crystal & symmetry & case & theory & atomic volume [Å³/atom] \\
\hline
Mg₂C & No. 225 & +1.5% biaxial strain in the (001) plane & DFT-HSE06 & 13.6 \\
ordered Rb₀.₇₅Na₀.₂₅I & No. 65 & - & DFT-r2SCAN & 46.4 \\